DFT results

compound; space group; case; method; result
FeIr8; I4/mmm; (100) surface, 8.1 Å film; DFT (PBEsol); surface energy 3.36 J/m²
Ca5Pt2; C2/c; -; DFT (r2SCAN); minimum distance between any two atoms 2.871 Å
Ti2InN; P63/mmc; As substituting for In, 12.5% As; DFT (r2SCAN); "length of lattice vector a 3.063 Å; unit-cell parameter c 13.88 Å; mean distance between the dopant and its 12 nearest neighbours 2.969 Å; relative variation of the volume per atom -1.409 %"
Ti3TaNb2Ru6; P-3m1; (10-10) surface, 11.4 Å film; r2SCAN+SOC; workfunction 3.84 eV
Hf2TaSe4Te2; P3m1; S substituting for Te (next to 3 Hf), 1 in 8; rVV10; electronic density of states near the Fermi level (within about 0.4 eV) 0.336 states/eV per atom
Ag2CdS4Si(100) slab; I-42m, No. 121; film 11.0 angstroms in thickness; hybrid DFT (HSE06); ionization energy 6.72 eV
Ag5IrSc6; C2/m, No. 12; neutral vacancy on the silver sublattice (V_{Ag}) (site 1 of 3), 36 atoms per supercell, pure elements as reference; DFT (r2SCAN); formation energy E_f 1.01 eV
AsCuGeS(11-20) slab; R3m, No. 160; film 3.8 angstroms in thickness; HSE12s; computed minimum direct energy gap 1.799 eV